First-principles data

Q: What does HSE06 give for interstitial Si in α-quartz SiO2 (charge +1, spin 1/2, about C1 symmetry, nucleus: O with 2 Si at 1.61 to 1.63 Å, part of the defect, 5.36 Å from the atom with the most spin) (remark: the state is in doubt)?
A: The ¹⁷O A_iso is -0.15 MHz, the anisotropic part b of the ¹⁷O hyperfine interaction (A∥ = a_iso + 2b) is -0.11 MHz, the ¹⁷O nuclear quadrupole coupling e²Qq/h is -4.75 MHz, the EFG asymmetry (V_xx − V_yy)/V_zz is 0.48 and the site spin magnetisation (Voronoi-cell integration) is 0.000 electrons.

Q: What does LAK on r2SCAN geometries give for an H atom (neighbours Ga at 1.57 Å (which has 3 O), Ga at 2.18 Å (4 O); nearest O at 2.40 and 2.69 Å) at interstitial H (charge -1; as H on metal; nearest metals Ga at 1.6 Å, Ga at 2.2 Å, Ga at 3.0 Å, Zn at 3.1 Å and Zn at 3.3 Å) in amorphous Ga-Zn mixed oxide with a molar Ga-to-Zn ratio of 1:1 (remark: such values missed their lab check, which had only other elements; a learned potential made the glass; usually not the lowest form at this charge)?
A: The ²H QCC (C_Q) is 0.083 MHz and the electric-field-gradient (EFG) asymmetry η is 0.09.

Task: estimate the r2SCAN-D4/SMD//B3LYP-D4 result for aqueous-phase Ge-O bond scission by H3PO4 in the SiGe oxide model cluster GeF3-OSiH3 (3 further explicit waters, etchant at 1 mol/L, associative path) (remark: this method missed its lab check; the change with temperature is unreliable).
Answer: base-10 logarithm of the per-bond Eyring rate in s⁻¹ at 80 °C and an etchant concentration of 1 mol L⁻¹ 5.0 and base-10 logarithm of the per-bond Eyring rate in s⁻¹ at 160 °C and an etchant concentration of 1 mol L⁻¹ 6.0

Task: estimate the r2SCAN result for amorphous quaternary In-Sn-Zn-O oxide, In:Sn:Zn = 3:1:2 by atom count (remark: a learned potential made the glass; not checked against measurements).
Answer: In coordination number distribution, CN = 4 2 %, In coordination number distribution, CN = 5 36 %, In coordination number distribution, CN = 6 60 % and In coordination number distribution, CN = 7 2 %

Q: What does r2SCAN+rVV10 give for the polar Pca2₁ phase of HfO2 with 3.12 cat.% La and F on 1.56% of anion sites (stress-free, one quasi-random Hf31LaO63F cell)?
A: The effective CN of F is 2.6 and the mean bond distance of F to its bonded neighbours is 2.199 Å.

Task: estimate the HSE06-D3(BJ)//r2SCAN+rVV10 result for the etch step HF(g) → F (on 2 Hf) + H (on 1 O) (HF splitting its H-F bond, starting over Hf and O) on clean monoclinic HfO2(001) surface (1.06 nm² cell) (remark: not checked against measurements; other bonds change too; the surface is metastable, as it has a lower form).
Answer: energy of the lowest-lying product found for the same dissociation relative to the separated reactants (connectivity may differ from that written) -3.14 eV

Q: What does rev-vdW-DF2 give for SiH3 adsorbed on Mo/Si-terminated tetragonal MoSi2(110)?
A: The shortest bond from adsorbate Si to surface Si is 2.33 Å, the smallest bond length between Si of the adsorbate and Mo of the surface is 2.62 Å, the smallest bond length between H of the adsorbate and Mo of the surface is 1.85 Å and the max. Si-H bond length (adsorbate) is 1.69 Å.

Task: estimate the r2SCAN+rVV10 result for a neutral Sb atom on Si's site in strained H:Si(001)-2×1 (ε_∥ = −1.5%) (2.29 nm² cell) (remark: this method missed its lab check; a state is metallic, and so sensitive to the k-mesh).
Answer: segregation energy from the ninth atomic layer to the sixth atomic layer (negative if favourable) 0.00 eV and segregation energy from the ninth atomic layer to the top atomic layer, with that site's H gone to the gas as ½ H2 (negative if favourable) -1.29 eV

Task: estimate the rev-vdW-DF2 result for CH3NH(ads) → CH3(ads) + NH(ads) on C49-TiSi2(021) (Si termination, a < c < b) (remark: this method missed its lab check).
Answer: forward activation barrier from the adsorbed reactant 2.25 eV

Q: What does HSE06 give for a regular Ga-O bond near the interface of amorphous HfO2 on amorphous InGaZnO4 (1.4 Å into the amorphous InGaZnO4 from interface 1, total charge 0, reaction: among the atoms of Ga-O + H2, a step that breaks Ga-H, Ga-H and O-H and forms Ga-H, Ga-H and O-H) (remark: one path at one site in one model; a more direct path may be much lower; not checked against measurements)?
A: The E_TS − E(site⁰) − E(H2, gas) is 1.90 eV.

Q: What does LDA on r2SCAN geometries give for the (110) antiphase domain boundary with a lateral shift in GaSb (No. 216) (after sliding sideways from the ideal structure) (remark: not checked against measurements)?
A: The planar fault energy is 554 mJ/m².

Q: What does transition-state theory on r2SCAN+rVV10 give for tricarbonyl(trimethylenemethane)ruthenium adsorbed on a full inhibitor layer of acetic acid (bound by AcOH + OH* → C2H3O2* + H2O; 3.4 per nm²), less one molecule per cell, on amorphous WO3 with 4.1 OH per nm² (a model of tungsten's native oxide) (1.46 nm² cell, gas at 10 Pa) (remark: not checked against measurements; one patch of a glass that a learned potential made; with estimated vibrations)?
A: The base-10 logarithm of the equilibrium fractional coverage of the intact adsorbate at 250 °C, without reactions is -6.9.

Q: What does r2SCAN give for an O atom (bonded to 2 In and 2 Zn at 2.00 to 2.18 Å) in a-InGaZnO4 (defect-free, quenched sample 7) (remark: such values missed their lab check; a learned potential made the glass; the sign means little, as η is near 1)?
A: The ¹⁷O quadrupole coupling C_Q (eQV_zz/h) is 3.49 MHz and the electric-field-gradient (EFG) asymmetry η is 0.90.

Task: estimate the HSE06 result for the complex formed by Si at the Al position and an O-site vacancy in theta-Al2O3 (in its lowest form at each charge) (remark: not checked against measurements).
Answer: change in charged-state formation energy at E_F = VBM, q = -1, hydrostatic ΔV/V = -1.5% -5 meV, change in charged-state formation energy at E_F = VBM, q = -1, hydrostatic ΔV/V = +1.5% -4 meV, strain-induced shift in formation energy under -2% in-plane biaxial strain on (001), q = -1, E_F = E_VBM -61 meV, strain-induced shift in formation energy under +2% in-plane biaxial strain on (001), q = -1, E_F = E_VBM -53 meV, formation energy change ΔE_form at the VBM for defect charge -1 (uniaxial stress ∥ [100], -1% strain) 22 meV and formation energy change ΔE_form at the VBM for defect charge -1 (uniaxial stress ∥ [100], +1% strain) -27 meV

Q: What does B2GP-PLYP-D3(BJ)//ωB97X-D3(BJ) give for gaseous Ti(OMe)2⁻ (doublet, anion of: dimethoxotitanium) (remark: spin-contaminated)?
A: The electronic spin-state splitting E_quartet − E_doublet is 0.69 eV.

Q: What does scalar-relativistic MP2 give for the vanadium–niobium neutral-atom pair in isolation (lowest electronic state found, relative to the separate atoms) (remark: not checked against measurements)?
A: The interaction potential at an internuclear distance of 0.35 Å is 4351.3 eV, the interaction potential at an internuclear distance of 0.4 Å is 3009.9 eV, the interaction potential at an internuclear distance of 0.45 Å is 2159.4 eV, the interaction potential at an internuclear distance of 0.5 Å is 1584.6 eV, the interaction potential at an internuclear distance of 0.6 Å is 897.0 eV and the interaction potential at an internuclear distance of 0.8 Å is 293.5 eV.